[r²SCAN] MoSc4Si3 (I4/mcm, tetragonal): unscreened intraband plasma energy = 2.44 eV, lowest unscreened intraband plasma energy over electric-field directions = 2.28 eV, lowest bulk plasmon energy = 16.85 eV, solar-weighted absorptance of an optically thick sample = 49 %, light transmittance τv of a 10 nm layer = 28 %, spectral width of the hyperbolic regime = 0.00 eV